Calculated properties

We ran r2SCAN on rhombohedral WTiS$_{2}$Se$_{2}$ in R3m, rhombohedral (remark: doubtful: it includes the strain energy of another functional's geometry) and found that its formation energy is -1.00 eV per atom.